First-principles data

Formula, Space group, Theory, Remark, Formation energy [eV/atom]
BaAg2GaSn, Imm2, r2SCAN-L, doubtful: it includes the strain energy of another functional's geometry, -0.4
PdPtTe2, "Pmmm, No. 47", HSE06 hybrid DFT, doubtful: it includes the strain energy of another functional's geometry, -0.5